elementary step hfac* + NH₃* → H(hfac)* + NH₂* over Ir(111), Hhfac: hexafluoroacetylacetone (enol), hfac: hexafluoroacetylacetonate by harmonic transition-state theory on optB88-vdW//rev-vdW-DF2 (remark: the same calculation in rev-vdW-DF2 missed its lab check on barriers) -> log10 of the backward rate constant in s⁻¹ (300 °C, per site at unit coverages) 10.0
layered hexagonal (held flat) ZnO with Be on 4.17% of the cation sites, stress-free, one quasi-random Zn46Be2O48 cell by r2SCAN+rVV10 (remark: not checked against measurements) -> lattice constant a 3.376 Å, lattice constant c 4.478 Å
MoOF₄_ads on molybdenum (110) by detailed balance with unit sticking on r2SCAN+rVV10//rev-vdW-DF2 (remark: the same calculation in rev-vdW-DF2 missed its lab check on binding energies) -> log10 of the desorption rate constant in s⁻¹ (200 °C) -26.3, log10 of the desorption rate constant in s⁻¹ (300 °C) -18.7, log10 of the desorption rate constant in s⁻¹ (400 °C) -13.3
pristine W(110) surface, reaction W(CO)6 → W(CO)5* + CO* (dissociative adsorption), cell cross-section 1.13 nm² parallel to the surface by r2SCAN+rVV10 (remark: the saddle covers only a later part of the step) -> zero-point correction to the activation barrier (from the start of the path) -0.02 eV, zero-point correction to the transition-state energy (relative to the separated reactants) -0.12 eV
rutile SnO₂ (P4₂/mnm, no. 136), hydrogen interstitial adjacent to a vacancy on the oxygen sublattice (Hᵢ–V_O), charge +1, C2v symmetry, local vibrational mode: the 2nd highest of 3 by PBEsol at r2SCAN's lattice (remark: the H fills the vacancy) -> harmonic wavenumber 848 cm-1
one iodine atom incorporated on the aluminum sublattice of RhAl at 4.3 Å below the Al/Rh-terminated (110) face by r2SCAN+rVV10 on rescaled rev-vdW-DF2 geometries (remark: the same calculation in rev-vdW-DF2 missed its lab check on pure metals) -> substitution energy (I taken from gaseous HI minus ½ H2, Al returned to solid Al) 6.88 eV
gas-phase reaction TiFCl3 → TiCl3 + F by a collision-limit estimate on ωB97M(2)//PBE0-D3(BJ) (remark: not checked against measurements) -> log10 of an upper bound on the high-pressure rate constant in s⁻¹ (200 °C) -41.4, log10 of an upper bound on the high-pressure rate constant in s⁻¹ (300 °C) -31.2, log10 of an upper bound on the high-pressure rate constant in s⁻¹ (400 °C) -24.1
LaNi₂Si (R3̄m, no. 166), orientation-averaged, single crystal, diffuse surface scattering (p = 0) by RPBE + a Boltzmann size-effect model (remark: not checked against measurements; its bulk resistivity comes from a calculation that missed its lab check) -> thin-film resistivity at 295 K (5 nm thick) 42.0 μΩ cm, thin-film resistivity at 295 K (10 nm thick) 33.9 μΩ cm, thin-film resistivity at 295 K (20 nm thick) 29.8 μΩ cm, thin-film resistivity at 295 K (50 nm thick) 27.5 μΩ cm